According to DFT-PBE, Ce2Y3Sb3 (P4/mmm) has a net magnetization of 0.0 μ_B/atom. At the DFT (r2SCAN) level, O$_6$Ru$_2$Sr (C2/m, No. 12) shows a ρ of 5.04 g/cc, an energy relative to competing phases of 109 meV per atom and an E$_{coh}$ per atom of 5.05 eV/atom. At the r²SCAN+U level, LaSbSm (I4/mmm, No. 139) shows a ΔE(2+ → 3+) of -0.25 eV per ion and a (V$_{divalent}$ − V$_{trivalent}$)/V$_{divalent}$ of 4.1 %. At the DFT (r2SCAN) level, LaTa3WO12 (Pm) shows a computed E$_{gap}$ of 2.3 eV. According to r²SCANh, BeH$_7$LaZn (Cm, No. 8) has a net magnetization of 0.0 μ_B/atom. At the r²SCAN+rVV10 level, CuScSrTe$_3$ (Cmcm, No. 63) shows a ρ of 5.83 g/cc, an energy relative to competing phases of -10 meV per atom and an E$_{coh}$ per atom of 4.27 eV/atom. According to DFT (r2SCAN), BaCu$_2$PbS$_4$ (Ama2, No. 40) has a net magnetization of 0.0 μ_B/atom. According to DFT-PBE, CsKPt (Pnma, No. 62) has a ρ of 5.41 g/cc, an energy relative to competing phases of 67 meV per atom and an E$_{coh}$ per atom of 2.40 eV/atom. According to r²SCAN+rVV10, Be$_2$NaNi$_3$Sb$_2$ (R$\bar{3}$m, No. 166) has a mean atomic volume of 16 Å³/atom. At the hybrid DFT (HSE06) level, LiHg2O2 (C2/m) shows a computed E$_g$^dir of 3.14 eV. According to DFT (r2SCAN), AgTi$_2$Zn (I4/mmm, No. 139) (spin polarization neglected) has a formation energy per atom of 0.0 eV/atom. Experimentally, HfS2 (P-3m1) has a density of 6.03 g/cm³. According to HSE06+D3, HfS$_2$ (P6$_3$/mmc, No. 194) has a computed E$_g$^dir of 1.63 eV, a ρ of 6.34 g/cc and an energy relative to competing phases of 239 meV per atom.